When H2 adsorbed on methyl-modified amorphous SiO2 (SiOCH surrogate, 2.8 Si-CH3 and 1.4 OH groups/nm²) with O-H* converted to O-WF5* by WF6 through HF elimination (A = 1.45 nm² per cell) is calculated with ωB97M-V//r2SCAN+rVV10 (remark: not checked against measurements; one patch of a glass that a learned potential made; the slab may have a lower form), the molecular adsorption energy (negative if bound) is -0.10 eV.